Calculated properties

Compound	Symmetry	System	Functional	Result
tetragonal Zr8Co2NiPd	P422	-	EAM (force field)	volume 19 Å³/atom
TaMoS3Te	P3m1	-2% biaxial strain in the (0001) plane	r2SCAN+D3(BJ)	lattice constant a 3.254 Å; lattice constant c 12.90 Å; density 7.030 g/cm³; mean distance to the nearest neighbour 2.484 Å; shortest distance from S to its first shell of neighbours 2.421 Å; longest distance from S to its first shell of neighbours 2.425 Å